DFT results

Formula	Case	Theory	Remark	⟨dM–OH⟩ for surface μ_3-OH [angstrom]	Mean QTAIM charge of surface OH with 3 nearest-neighbour cations [e]
free-standing (210) slab of antipolar orthorhombic (Pbca) ZrO2 with 8 cation layers	indexed with a = 10.1 Å, b = 5.3 Å, c = 5.1 Å, coverage of 3 H2O per 74 Å² on each surface	r²SCAN+rVV10	not checked against measurements	2.30	-0.70